{"formula": "Sc13Hf3", "sg": "Amm2", "xc": "r2SCAN meta-GGA", "Sc–Hf nearest-neighbor distance [angstrom]": 3.14, "Sc–Sc nearest-neighbor distance [angstrom]": 3.15}
{"formula": "HoIrSi3", "sg": "No. 107", "xc": "r2SCAN meta-GGA", "Ir–Si nearest-neighbor distance [angstrom]": 2.32, "Ho–Si nearest-neighbor distance [angstrom]": 3.05}
{"formula": "C3H14AgClN6OS3", "sg": "No. 2", "xc": "HSE06 hybrid DFT", "calculated band gap [eV]": 4.11}
{"formula": "C15 Ir2Y", "xc": "r2SCAN meta-GGA", "⟨q_Bader⟩(Y) [e]": 1.73, "⟨q_Bader⟩(Ir) [e]": -0.87}